First-principles data

* Ba₂N₃PTi₂ (Imma, #74): r²SCAN (remark: doubtful: the cell and its end members may not have kept one structure) formation energy referenced to the P4/nmm phases of BaTiN₂ and BaTiP₂ 103.8 meV atom⁻¹